Simulation summary

cubic La2O3 (Ia-3), F_i | HSE06 hybrid DFT | minimum F–La interatomic distance in charge state -1 2.48 angstrom